At the PBEsol+SOC level, CaVNiAs2 (I-4m2) (on the lattice of SrVNiAs2) shows a density of states within about 0.2 eV of the Fermi level of 0.557 states/eV per atom, a largest spin moment on one atom of 1.092 μB and a largest orbital moment on one atom, in size of 0.007 μB. According to mTASK, A15 iron (Pm$\bar{3}$n, #223) (ε$_{biax}$ = -1.2% in the (001) plane) has a density of states within about 0.2 eV of the Fermi level of 0.699 states/eV per atom, a spin polarisation near the Fermi level of -67.28 % and a largest spin moment on one atom of 2.890 μB. When unstrained Fe (fcc, Fm-3m) is measured, the ordered moment is 0.7 μB (for Fe, metastable fcc phase). According to AM05, ScRu$_2$P$_2$ (I4/mmm, #139) has a density of states within about 0.2 eV of the Fermi level of 0.397 states/eV per atom. At the rev-vdW-DF2 level, SrAu$_2$Zn$_2$ (I4/mmm, #139) shows a density of states within about 0.2 eV of the Fermi level of 0.424 states/eV per atom. According to PBEsol, Y$_4$Au$_3$Zn (P4/mmm, #123) has a density of states within about 0.2 eV of the Fermi level of 0.643 states/eV per atom, a shear modulus (Hill average) of 35.74 GPa, a Young's modulus (Hill average) of 94.30 GPa, an elastic constant C11 of 126.5 GPa, an elastic constant C12 of 67.47 GPa and an elastic constant C13 of 66.67 GPa. At the rev-vdW-DF2 level, Mg$_2$Ni$_4$AsP$_3$ (Amm2, #38) (shear strain of +3.6% between the [100] and [001] directions) shows a density of states within about 0.2 eV of the Fermi level of 0.437 states/eV per atom. According to HSE06, V$_4$C (I4$_1$/amd, #141) has a density of states within about 0.2 eV of the Fermi level of 0.314 states/eV per atom. At the r²SCAN level, SrCa$_2$LaRh (P4/mmm, #123) shows a density of states within about 0.2 eV of the Fermi level of 0.788 states/eV per atom, a Drude plasma energy (mean over directions) of 2.891 eV, a Drude plasma energy (in the basal plane) of 2.849 eV, a Drude plasma energy (along c) of 2.971 eV, a resistivity times mean free path, ρλ (mean over directions) of 24.16 10⁻¹⁶ Ω m² and a resistivity times mean free path, ρλ (in the basal plane) of 24.81 10⁻¹⁶ Ω m². At the PBEsol level, HfTa$_3$Rh$_4$ (Cm, #8) shows a density of states within about 0.2 eV of the Fermi level of 0.780 states/eV per atom. At the HSE06 level, Rh$_7$Ga (Fm$\bar{3}$m, #225) (+2.4% strain along the [001] axis, no transverse cell relaxation) shows a density of states within about 0.2 eV of the Fermi level of 0.823 states/eV per atom, an energy relative to the unstrained cell of 9.176 meV/atom and a uniaxial stress, positive in tension of 8.835 GPa. According to r²SCAN, ScRh$_2$NiB (P4/mmm, #123) has a density of states within about 0.2 eV of the Fermi level of 0.056 states/eV per atom. At the optB88-vdW level, WNi$_2$ (Immm, #71) shows a density of states within about 0.2 eV of the Fermi level of 0.602 states/eV per atom and a mean Fermi velocity of 4.218 10⁵ m/s. At the TPSS level, HfIn$_3$N$_4$ (Pm$\bar{3}$m, #221) shows a density of states within about 0.2 eV of the Fermi level of 0.267 states/eV per atom. According to PBEsol, Ca$_4$Ni (Pm$\bar{3}$m, #221) has a density of states within about 0.2 eV of the Fermi level of 0.692 states/eV per atom, a shear modulus (Hill average) of 15.69 GPa, a Young's modulus (Hill average) of 39.27 GPa, an elastic constant C11 of 50.58 GPa, an elastic constant C12 of 14.25 GPa and an elastic constant C44 of 14.22 GPa. According to HSE06, Mg$_2$HfZrCu$_4$ (P4/mmm, #123) has a density of states within about 0.2 eV of the Fermi level of 0.331 states/eV per atom. At the vdW-DF2 level, V$_3$S$_2$ (I4/mmm, #139) shows a density of states within about 0.2 eV of the Fermi level of 0.719 states/eV per atom. At the optB88-vdW level, MgTi2Ir (Fm-3m) shows a density of states within about 0.2 eV of the Fermi level of 1.107 states/eV per atom and a mean Fermi velocity of 2.039 10⁵ m/s. At the r²SCAN level, LaSc$_2$InN$_4$ (P4/mmm, #123) (constrained to the YSc$_2$InN$_4$ lattice) shows a density of states within about 0.2 eV of the Fermi level of 0.129 states/eV per atom. According to HSE06, Ru$_5$Ni (P$\bar{6}$m2, #187) (constrained to the Ru$_5$Pt lattice) has a density of states within about 0.2 eV of the Fermi level of 0.742 states/eV per atom. At the r²SCAN level, TaMoCN (Pmn2$_1$, #31) (constrained to the TaNbCN lattice) shows a density of states within about 0.2 eV of the Fermi level of 0.408 states/eV per atom. At the PBEsol level, Ti$_3$Ir$_2$In$_3$ (P$\bar{6}$2m, #189) shows a density of states within about 0.2 eV of the Fermi level of 0.463 states/eV per atom, a shear modulus (Hill average) of 74.86 GPa, a Young's modulus (Hill average) of 193.0 GPa, an elastic constant C11 of 254.8 GPa, an elastic constant C12 of 121.7 GPa and an elastic constant C13 of 89.49 GPa. According to v2-sregTM, SnGe (Cm) has a density of states within about 0.2 eV of the Fermi level of 0.102 states/eV per atom. According to TPSS, BaPdP (P6$_3$/mmc, #194) (remark: doubtful) has a density of states within about 0.2 eV of the Fermi level of 0.628 states/eV per atom. At the PBEsol level, Ca3AuN (Pm-3m) (+2.4% uniaxial strain along [001]) shows a density of states within about 0.2 eV of the Fermi level of 0.513 states/eV per atom, an energy relative to the unstrained cell of 3.980 meV/atom and a uniaxial stress, positive in tension of 2.333 GPa. At the rev-vdW-DF2 level, Mo$_6$GeSi (Pm$\bar{3}$, #200) shows a density of states within about 0.2 eV of the Fermi level of 0.512 states/eV per atom. At the PBEsol level, YNi2Al (P4/mmm) (on the lattice of ScNi2Al) shows a density of states within about 0.2 eV of the Fermi level of 0.564 states/eV per atom, a mean Fermi velocity of 4.965 10⁵ m/s, a Drude plasma energy (mean over directions) of 5.960 eV, a Drude plasma energy (in the basal plane) of 5.799 eV, a Drude plasma energy (along c) of 6.268 eV and a resistivity times mean free path, ρλ (mean over directions) of 8.270 10⁻¹⁶ Ω m². At the HSE06 level, Ca$_2$PdAuP$_2$ (P$\bar{6}$m2, #187) shows a density of states within about 0.2 eV of the Fermi level of 0.141 states/eV per atom. According to r²SCAN, HfTaNbC3 (Imm2) (-0.5% uniaxial strain along [100]) has a density of states within about 0.2 eV of the Fermi level of 0.281 states/eV per atom, an energy relative to the unstrained cell of 0.469 meV/atom and a uniaxial stress, positive in tension of -2.581 GPa. According to HSE12s, PdPt$_5$Cu$_2$ (I4/mmm, #139) has a density of states within about 0.2 eV of the Fermi level of 0.597 states/eV per atom. At the r2SCAN+SOC level, InAl$_3$ (Cmmm, #65) shows a density of states within about 0.2 eV of the Fermi level of 0.395 states/eV per atom. At the WC level, beryllium telluride (BeTe) (Fm$\bar{3}$m, #225) shows a density of states within about 0.2 eV of the Fermi level of 0.318 states/eV per atom and a mean Fermi velocity of 6.772 10⁵ m/s. According to WC, Hf$_2$GeN (P6$_3$/mmc, #194) (ε$_{biax}$ = -1.2% in the (0001) plane) has a density of states within about 0.2 eV of the Fermi level of 0.344 states/eV per atom.